Calculated properties

DFT (PBEsol) run on pristine Ir(111), band of the Ir-H stretch of IrH bonded to 9 Ir (one mode per cell) at the reacting site before the step Me* + H* → CH4 (earlier: CH4 dissociates at a bond to H), lateral cell size 1.0 nm² (remark: not checked against measurements) finished: surface-normal component of the infrared intensity per cell = 0.1 km/mol
B2GP-PLYP-D3(BJ)//ωB97X-D3(BJ) run on the gas-phase dissociative electron attachment e⁻ + Mo(NCMe)2 → Mo(NCMe)⁻ + MeCN, NCMe: acetonitrile (remark: not checked against measurements; a ground state's spin is unsure) finished: thermochemical threshold at 0 K = 1.36 eV
PBEsol on r2SCAN geometries run on zinc interstitial in amorphous WSi₂, starting positions at the largest voids, after relaxation, mean over sites (remark: the same calculation in r2SCAN missed its lab check; a learned potential made the glass; some hops end in hardly any well; the glass settled further at some sites; other atoms move most in some hops; single hops understate the barrier to diffusion) finished: minimum migration energy for one hop = 0.96 eV, E_sol at the saddle point of the easiest hop, referenced to bulk Zn = 1.10 eV
DFT (LDA) run on Hf₀.₅Zr₀.₅O₂ in space group Pca2₁ (No. 29), film orientation (101), biaxial strain +3%, one Hf₁₆Zr₁₆O₆₄ SQS, switching path: uniform, via Pbcm, oxygen through the cation planes (remark: not checked against measurements) finished: ferroelectric switching barrier = 195.2 meV per formula unit, half the switched polarization along c = 72.1 μC/cm2
DFT (r2SCAN) run on diamond cubic Si in Fd-3m, Al on Si's site next to N on Si's site, charge -1, Cs symmetry, local vibrational mode: the highest of 2 finished: ν_harm(¹⁵N) − ν_harm(¹⁴N) for isotopic substitution of the defect N = -19.6 1/cm
r2SCAN on r2SCAN+rVV10 geometries run on (101̄0) surface of AlN with one NH₂ group bound to each outermost aluminum atom and one hydrogen atom to each outermost nitrogen atom, surface N atom (bonded to 2 H and Al, and to Mo of the adsorbate; donating an H bond to N; level with the adsorbate-free surface's top heavy atom) beside intact adsorbed MoO2Cl2, surface concentration Γ = 1.08 nm⁻² finished: ground-state Bader charge of N = -1.53 e, Bader charge of N with the core hole (hole charge included) = -1.41 e
ωB97X-D3(BJ) run on intermediate of the gas-phase silylation Rh(acac)(cod) + SiHCl3 → Rh(SiCl3)(cod) + Hacac, singlet, whose only reacting bonds are the old Rh-O and the new Rh-Si; Hacac: acetylacetone (enol), acac: acetylacetonate, cod: 1,5-cyclooctadiene finished: Rh–O distance (bond broken in the reaction) = 2.03 angstrom, Mayer bond order of the Rh–O bond broken in the reaction = 0.76, H–Si distance (bond broken in the reaction) = 2.28 angstrom, Mayer bond order of the H–Si bond broken in the reaction = 0.14, Rh-Si bond distance (bond that forms during the reaction) = 2.29 angstrom, MBO(Rh–Si) for the bond formed during the reaction = 0.97
r2SCAN on r2SCAN+rVV10 geometries run on TiN(111) with a full NH adlayer extending the nitrogen sublattice, Ru atom (bonded to 4 O) of intact adsorbed RuO4, surface concentration Γ = 1.08 nm⁻² (remark: an idealized termination; a bond of the surface opens) finished: ground-state Bader charge of Ru = 1.83 e, Bader charge of Ru with the core hole (hole charge included) = 1.38 e, adsorbate Bader electron gain in the core-hole state (overstates charge transfer) = 1.11
optB88-vdW//rev-vdW-DF2 run on reaction Rh(CH2CHCHCH2)(Cp)* → Rh(CH2CHCHCH)(Cp)* + H* on Rh(100) (remark: the same calculation in rev-vdW-DF2 missed its lab check; an adsorbate's ring lies on the surface, and has nearly left its metal; it probably has a faster way to split) finished: activation barrier relative to the adsorbed reactant = 0.72 eV
hybrid DFT (HSE06) run on silicon interstitial close to the SiO₂/Si₃N₄ interface, 6.6 Å into a-Si₃N₄ from interface 2, q = +4: 4 N neighbours, q = -2: 1 H + 2 N + 1 Si neighbours (remark: one site in one model; the glass itself may hold the carrier; includes a wider rearrangement of the stack; its rebonding leaves an atom further out short of a bond; the defect moves or rebonds away from this site; not converged with the cell's size; this method missed its lab check; includes rebonding) finished: ΔQ (+4/+2) = 10.0 amu^½ Å
r2SCAN + harmonic transition-state theory run on rhodium silicide in Pnma, carbon interstitial migration, ∥ [100], fastest axis (remark: not checked against measurements) finished: log₁₀ D (D in m²/s) at 100 °C = -22.5, log₁₀ D (D in m²/s) at 400 °C = -15.2, log₁₀ D (D in m²/s) at 800 °C = -11.9, diffusion Ea (local Arrhenius slope, 400 °C) = 1.19 eV, log₁₀[D₀/(m² s⁻¹)] at 400 °C = -6.3
RPBE on r2SCAN+rVV10 geometries run on ferroelectric Pca2_1 Hf₀.₅Zr₀.₅O₂(001) film sandwiched between Mo(110) electrodes under short-circuit conditions, 8 cation planes thick, ordered alloy, bcc Mo strained to fit the film, abrupt single-domain model, polarization counted from cubic fluorite, with Hf in place of all the outermost cations at its top interface, polarized toward the top interface (remark: not checked against measurements) finished: top-contact Schottky barrier for electrons minus that of the stoichiometric contact = 0.02 eV
LC-ωPBE-D3(BJ)/SMD//B3LYP-D4 run on In–N bond cleavage in InCl₂(H₂O)-NHIn(OH)₂(H₂O) (a cluster model of InN) by HF₂⁻ in aqueous solution, 3 extra explicit H2O, [etchant] = 1 M, incoming ligand coordinates to the metal first (remark: this method missed its lab check; the metal has fewer neighbors than in many solids, so may react far more easily than its film; the metal may hold too few waters; ωB97M-V's barriers on metals are below measured ones; forms with a further bridge, which can be much lower, were left out) finished: Gibbs free energy barrier at 25 °C (largest rise from the reactants or any preceding minimum, including off-path minima) = 68.1 kJ/mol, decadic logarithm of the Eyring–Polanyi rate per bond in s⁻¹ at 25 °C with etchant at 1 mol dm⁻³ = 0.9
r2SCAN on HSE06 geometries run on carbon in Fd3̄m, defect pair of substitutional aluminum and substitutional beryllium, charge +1, spin 1, about C3v symmetry, nucleus: C with 3 C at 1.50 to 1.52 Å and 1 Al at 1.96 Å, with the most spin, mean of 3 alike (remark: in a test radical the isotropic part was over 25% off the all-electron value) finished: isotropic ¹³C hyperfine coupling constant = 36.3 MHz, anisotropic ¹³C HFC A_aniso (A∥ = A_iso + 2A_aniso) = 16.6 MHz
hybrid DFT (HSE06) run on corundum (aluminium oxide), platinum at the aluminum position, charge -2, spin 1/2, about C1 symmetry, nucleus: O with 4 Al at 1.86 to 2.01 Å, 2.9 Å from the atom with the most spin (remark: this charge is never the stable one) finished: a_iso(¹⁷O) = -19.2 MHz, ¹⁷O anisotropic HFCC A_aniso (A∥ = A_iso + 2A_aniso) = -3.44 MHz, oxygen-17 quadrupole coupling constant (QCC) = 2.37 MHz, EFG asymmetry parameter η = 0.29, local spin population from Voronoi analysis = 0.029 electrons, l = 0 projected spin population in the atom's PAW sphere = 0.002 electrons
r2SCAN on HSE06 geometries run on beta-silicon nitride, silver at the silicon position, charge -2, spin 1/2, about Cs symmetry, nucleus: Ag with 4 N at 2.04 to 2.09 Å, part of the defect and with the most spin finished: local spin population from Voronoi analysis = 0.391 electrons
RPBE//r2SCAN+rVV10 run on Ge(100)-(2×1) with one SH and one H on each dimer, all SH on the same side of the dimer row, etch step (*Ge)2(*GeH)Ge(SH) + HCl(g) → (*Ge)(*GeH)GeCl(SH) + *GeH (HCl breaking the Ge-Ge back bond), one Ge atom whose starting neighbours are S at 2.26, Ge at 2.45, Ge at 2.46 and Ge at 2.50 Å, A = 1.28 nm² (remark: not checked against measurements) finished: E_ads before reaction (negative = bound) = 0.19 eV, reaction energy from the separated reactants to the product = 0.93 eV, reaction energy from the separated reactants to the product, at the best site found = 0.87 eV
harmonic transition-state theory on optB88-vdW//rev-vdW-DF2 run on reaction Ru(C2H5)(Cp)* → Ru(C2H5)* + (Cp)* on Ru(10-15) (remark: the same calculation in rev-vdW-DF2 missed its lab check on barriers; an adsorbate's ring lies on the surface, and has nearly left its metal) finished: log10 kf(200 °C) in s⁻¹ = 11.0, log10 kf(300 °C) in s⁻¹ = 11.4, log10 kf(400 °C) in s⁻¹ = 11.6
r2SCAN ΔSCF run on zinc-blende InP in F-43m, P on In's site next to Sn on In's site, charge +1, atom: In with 4 P at 2.54 to 2.62 Å, 4.1 Å from the defect (remark: such values missed their lab check, which had only other elements; one k-point can split like atoms by about 0.3 eV) finished: In 3d core-level binding energy shift from the defect-free crystal = 0.37 eV, In 3d initial-state CLS vs. defect-free bulk = 0.41 eV, final-state relaxation contribution to the In 3d BE shift from the perfect-lattice value = -0.04 eV
HSE06 on r2SCAN geometries run on amorphous oxide of In and Zn in the atomic ratio 5:1, In atom (bonded to 5 O; to 4 O without the defect; 3.42 Å from the defect) at an O vacancy holding two H (charge 0; as two H on metals; the missing O was bonded to 3 In; nearest metals In at 1.8 Å, In at 2.3 Å, In at 2.4 Å, In at 3.1 Å and In at 3.3 Å) (remark: such values missed their lab check, which had only other elements; a learned potential made the glass) finished: quadrupole coupling constant C_Q of ¹¹⁵In = -262 MHz
r2SCAN+rVV10 run on amorphous InGaZnO4, reaction In-O + H2 → In-H + H-O of one molecule with one In-O bond, at one 2.2 Å bond picked for a low transition state, with the attacked In bonded to 5 O, and the leaving O to 2 Zn and 2 In at angles of 103°, 104° and 105° to the bond (remark: this method missed its lab check on reaction energies; a learned potential made the glass; other bonds change too; the search is unsure in glasses with a metal; reducing the cations instead may be far more favourable; includes a lasting rearrangement of the glass) finished: reaction energy ΔE referenced to the isolated molecule and the bare glass, negative if favorable = -0.14 eV
HSE06 ΔSCF on r2SCAN+rVV10 geometries run on clean (101̄0) surface of GaN, O atom (bonded to H and C; donating an H bond to N) of intact adsorbed hexafluoroacetylacetone (enol), surface concentration Γ = 1.01 nm⁻² (remark: its lab check passed, but had no case like this; at best metastable, as a reacted form is lower) finished: EB(O 1s) (adsorbate-free surface E_vac = 0, calibrated to one experimental line) = 536.45 eV
HSE06-D3(BJ)//r2SCAN+rVV10 with a CCSD(T) cluster correction run on amorphous SiO2 with 4.1 OH per nm², etch step (*O)3SiF + HCl(g) + H2O(g) → (*O)2SiClF + *OH + H2O(g) (HCl breaking the Si-O back bond, with H2O as the proton's relay), at the Si that starts bonded to F at 1.58, O at 1.60, O at 1.61 and O at 1.63 Å, whose 1.63 Å bond breaks, 1.45 nm² cell (remark: r2SCAN+rVV10 missed its lab check on barriers; a lower path may exist; one patch of a glass that a learned potential made; one site of one small amorphous model; the reference surface relaxed to a lower form; the surface is metastable, as it has a lower form) finished: E(TS) − E(separated reactants) = 0.41 eV
r2SCAN+rVV10//rev-vdW-DF2 run on dissociation of adsorbed Ta(CH₃OH)(CH₃O)₂(NH₂) to adsorbed Ta(CH₃O)₂(NH₂) and CH₃OH on N-terminated ε-TaN(101̄1) (remark: this method puts whole depositions too far uphill) finished: ΔEr (each adsorbed species calculated separately) = -0.65 eV
optB86b-vdW on r2SCAN geometries run on tantalum disilicide in P6₂22, cadmium diffusion by exchange with a vacancy, on the Si sublattice, in a pair with one Si vacancy (remark: not checked against measurements; activation energies built on it missed their lab check) finished: barrier to migration parallel to the (001) plane = 0.93 eV, upper bound on the barrier to 3D long-range migration, Em = 0.94 eV, peak energy of the highest impurity–vacancy exchange step, measured from the most strongly bound impurity–vacancy pair = 0.81 eV
PBE0-D3(BJ)/SMD//B3LYP-D4 run on aqueous cleavage of the Si-Si bond of Si(OH)F-Si on an edge of a ten-atom silicon cage capped with H, as on a (100) face (a cluster model of silicon), by OH⁻ with N(CH₃)₄⁺, associative route in 1 M pre-associated etchant with 3 extra explicit solvent waters (remark: this method missed its lab check) finished: Gibbs free energy change from the separated reactants to the product complex at 25 °C = -100.7 kJ/mol
harmonic transition-state theory on RPBE//rev-vdW-DF2 run on splitting of adsorbed SiCl₂ into adsorbed SiCl and one chlorine adatom on Si-terminated Mo₃Si(110) with silicon predeposited at an areal density of 14.8 atoms/nm², simulation cell of 1.35 nm² in the surface plane (remark: an adsorbed state may be short-lived; the layer has a lower arrangement that the search missed) finished: log10 kf(200 °C) in s⁻¹ = 6.4, log10 kf(300 °C) in s⁻¹ = 7.4, log10 kf(400 °C) in s⁻¹ = 8.2
r2SCAN+rVV10//rev-vdW-DF2 run on SiCl₄* dissociation to SiCl₃* + Cl* on the (100) face of Ni-terminated δ-Ni₂Si, axes chosen so that b < a < c, carrying 15.3 Si per nm², simulation cell of 1.05 nm² in the surface plane (remark: the same calculation in rev-vdW-DF2 missed its lab check on clean surfaces' barriers; it binds differently on the clean surface; the clean surface's value is doubtful) finished: ΔEa,app (covered − clean), with gas-phase reference states = 1.06 eV
DFT (r2SCAN) run on 4H-silicon carbide, defect pair of germanium at the silicon position and vanadium at the silicon position, 4H polytype, charge state +1, first Si site: 4 C neighbours at 1.89–1.90 Å, second Si site: 4 C neighbours at 1.88–1.89 Å finished: net atomic charge from Bader analysis for one C atom 1.2 Å from the center of the defect = -2.07 e, q_Bader(C) at 2.5 Å from the defect centre (mean of 2 atoms, lower-valued of 2 distinct sets there) = -2.46 e, average Bader charge of 2 C atoms 2.5 Å from the defect center (higher-valued of 2 types at that distance) = -2.37 e, net atomic charge from Bader analysis for one Si atom 2.7 Å from the center of the defect = 2.78 e, net atomic charge from Bader analysis for one C atom 3.3 Å from the center of the defect = -2.37 e, net atomic charge from Bader analysis for one C atom 3.4 Å from the center of the defect = -2.44 e
r2SCAN+rVV10 run on polar orthorhombic (Pca21) Hf0.5Zr0.5O2 with Gd on 12.5% of the cation sites and compensating vacancies on 3.12% of the O sites, clamped to the polar phase's (111) plane at 0% biaxial strain, in its own lowest orientation, one quasi-random Hf14Zr14Gd4O62 cell (remark: not checked against measurements; 4f levels left out) finished: theoretical energy band gap (counting any defect levels) = 4.14 eV
optB86b-vdW on r2SCAN geometries run on titanium diboride in P6/mmm, iridium interstitial migration (remark: not checked against measurements; may not be converged with the cell's size) finished: solution energy at the highest saddle point, relative to bulk Ir = 11.61 eV
DFT (r2SCAN) run on O vacancy with added H near the Al₂O₃/In₀.₅Ga₀.₅As(110) interface, a-Al₂O₃ region, distance d = 0.3 Å from interface 1, Al₂O₃ on the top In₀.₅Ga₀.₅As(110) face (remark: one site in one model; includes a wider rearrangement of the stack; the carrier is trapped on other atoms nearby; the passivant doesn't stay bonded at the defect; its depth differs with its charge; not checked against measurements) finished: H binding energy at fixed charge state q = +1 (free-atom reference, positive = bound) = 2.95 eV